Computed values

Formula	Space group	System	Theory	Remark	Result
orthorhombic InGa3PSb3	Amm2, no. 38	(100)-plane biaxial strain: -1.5%	PBE0	doubtful	extinction coefficient at 589 nm 0.189
rhombohedral CsBrI6	R-3m, no. 166	-	HSE	doubtful	extinction coefficient at 589 nm 0.117
Mo3PtB4	Pmmm	+1.5% uniaxial strain along [100]	GGA-PBEsol	doubtful: two programs disagree under PBEsol	extinction coefficient at 589 nm 3.626; extinction coefficient at 193 nm 2.145
orthorhombic Ti2TaMoS8	Pmm2, no. 25	-	rev-vdW-DF2	doubtful	extinction coefficient at 589 nm 0.906
trirutile Ta2VO6	-	-	r²SCAN	not the ground state; doubtful: two programs disagree under PBEsol	extinction coefficient at 589 nm 0.701; extinction coefficient at 193 nm 1.260
orthorhombic Ga4AlP2As3	Imm2, no. 44	-	HSE12s	doubtful	extinction coefficient at 589 nm 0.009
orthorhombic V2In	Cmcm, no. 63	-	r²SCAN	doubtful: two programs disagree under PBEsol	extinction coefficient at 589 nm 3.161
tetragonal CO2 (carbon dioxide)	P42/mnm, no. 136	under 8 GPa	DSH	-	extinction coefficient at 589 nm 0.000; extinction coefficient at 193 nm 0.000
orthorhombic WGe2 (tungsten digermanide)	Pnma, no. 62	-	r²SCAN	doubtful: two programs disagree under PBEsol	extinction coefficient at 589 nm 1.181
Ca2MoO4	Cmce	at 8 GPa	r²SCAN	-	extinction coefficient at 589 nm 0.121; 193 nm refractive index 1.955; extinction coefficient at 193 nm 0.922
Sr4Al2Ge2AsP	Pm	-	r2SCANh	doubtful	extinction coefficient at 589 nm 1.075
tetragonal YLu2Au3	P4/mmm, no. 123	-	GGA-PBEsol	doubtful	extinction coefficient at 589 nm 2.522
tetragonal Al7N2P5	I-4m2, no. 119	-	r²SCAN	doubtful	extinction coefficient at 589 nm 0.083
LiZrPtGa	F-43m	-	HSE	doubtful: two programs disagree under PBEsol	extinction coefficient at 589 nm 0.001
tetragonal Hf2VIn	P4/mmm, no. 123	(001)-plane biaxial strain: +1%	GGA-PBEsol	doubtful: two programs disagree under PBEsol	extinction coefficient at 589 nm 2.499
monoclinic In3PAsSb	Pm, no. 6	[100] axis strained uniaxially by -2.4%	SCAN	doubtful	extinction coefficient at 589 nm 1.246